Simulation summary

| Crystal | Case | Method | Distance between the Au-Cu neighbours that the load stretches most (at the highest stress) [Å] | Radius of the biggest void at the stress peak, to the nearest nucleus [Å] | Greatest lateral slip between neighboring atoms at the critical strain (peak stress) [Å] |
|---|---|---|---|---|---|
| substitutional Au at the Σ5(210)[001] symmetric tilt grain boundary in fcc Cu | 1 Au per 0.14 nm² of GB, tension ⊥ GB, 0 K, fixed lateral cell, 30-site bicrystal, min. lateral size 3.6 Å, GB–GB distance 12 Å, ε = 0 at the clean bicrystal's length | DFT-r2SCAN | 3.50 | 2.3 | 0.1 |